Simulation summary

DFT-r2SCAN predicts that LaPt4Ag [F-43m] has a net spin moment of 0.00 μ_B/atom.
r2SCAN+rVV10 predicts that K2Cd6Te7 [#102] has a min ω_opt(Γ) of 11 cm^-1 and a frequency of the highest phonon mode of 203 cm^-1.
DFT-r2SCAN predicts that the (010) surface of SrIn [Fdd2] has a specific surface energy of 0.42 J/m².
DFT-r2SCAN predicts that Cu4VO5 [P1] has a net spin moment of 0.00 μ_B/atom.
DFT-r2SCAN gives a CaSn5(0001) slab [#164] a work function φ of 3.59 eV.
r2SCAN+rVV10 gives BeGaBSe4 [#82] (temperature: 300) a phonon thermal conductivity along the c axis at 300 K from r2SCAN Boltzmann transport calculations of 19.95 W/mK.
r2SCAN+rVV10 gives AgCuInGaTe4 [#82] (temperature: 300) a r2SCAN-BTE phonon thermal conductivity at 300 K, maximised over all directions of 3.57 W/mK, an isotopically pure average lattice thermal conductivity at 300 K (r2SCAN, BTE) of 3.48 W/mK, a 4ph scattering rate Γ_4ph normalised by the total rate for heat-carrying modes at 300 K (BTE with r2SCAN force constants) of 22.0 %, a thermal-conductivity-weighted median phonon mean free path at 300 K from r2SCAN BTE calculations of 116.5 nm, a lattice contribution to the thermal conductivity along a at 300 K (Boltzmann transport, r2SCAN functional) of 3.57 W/mK and a component of the lattice thermal conductivity tensor along b at 300 K (DFT-r2SCAN, BTE) of 3.57 W/mK.
DFT-r2SCAN predicts that Al5BO5 [#143] has a theoretical density of 2.77 g/cm³, an E_hull (compound itself excluded from the hull) of 183 meV/atom and an E_coh per atom of 5.82 eV/atom.